Calculations on the Y-Hf-Sn compound YHfSn (P4/nmm) with DFT-r2SCAN yield an elastic constant C11 of 123 GPa, an elastic constant C12 of 80.0 GPa, an elastic constant C13 of 42.9 GPa, an elastic constant C33 of 162 GPa, an elastic constant C44 of 42.3 GPa and an elastic constant C66 of 61.7 GPa.
With DFT-r2SCAN, we obtain for V14MoRu (P4/mmm) an elastic constant C44 of 35.2 GPa and an elastic constant C66 of 36.1 GPa.